First-principles data

With rev-vdW-DF2//r2SCAN+rVV10, we obtain for the etch step (*O)SiF3 + HF(g) + NH3(g) → *OH + NH3(g) + SiF4(g) (HF breaking the last Si-O back bond, with NH3 as the proton's relay; once the site has reacted with 2 HF) on α-quartz SiO2(10-10) with 7.6 vicinal silanols per nm² (1.31 nm² cell) (remark: not checked against measurements; a proton is already shared or passed in the adsorbed state) a co-adsorption energy of both molecules before reaction (negative if bound) of -1.71 eV.